First-principles data

According to PBEsol, Mg₃BN₃ (P6₃/m) has a longitudinal wave speed c_L in a polycrystal of 9.335 km/s, a S-wave velocity of the polycrystalline material of 5.537 km/s and a Debye temperature from elastic constants of 844.7 K.
At the LDA level, ZnKCsSiTe₄ (I222) shows a longitudinal wave speed c_L in a polycrystal of 2.804 km/s, a S-wave velocity of the polycrystalline material of 1.525 km/s and a Debye temperature from elastic constants of 159.5 K.